formula & space group & functional & result \\
\hline
rhombohedral TiHfCSe & R3m & DFT (r2SCAN) & Bader volume averaged over Hf sites 12.2 Å³; Bader volume averaged over Ti sites 10.0 Å³; Bader volume averaged over C sites 14.4 Å³; Bader volume averaged over Se sites 22.3 Å³ \\
tetragonal Zn5ZrSc2 & I4/mmm & DFT (r2SCAN) & Bader volume averaged over Sc sites 12.2 Å³; Bader volume averaged over Zr sites 15.7 Å³; Bader volume averaged over Zn sites 19.4 Å³ \\
tetragonal InAsS4 & I-4 & r2SCAN+rVV10 & Bader volume averaged over In sites 18.7 Å³; Bader volume averaged over As sites 14.1 Å³; Bader volume averaged over S sites 29.7 Å³ \\
triclinic C26H36N2O6P2 & P-1 & r2SCAN+rVV10 & Bader volume averaged over C sites 9.3 Å³; Bader volume averaged over H sites 6.6 Å³; Bader volume averaged over P sites 3.1 Å³; Bader volume averaged over O sites 16.6 Å³; Bader volume averaged over N sites 12.1 Å³ \\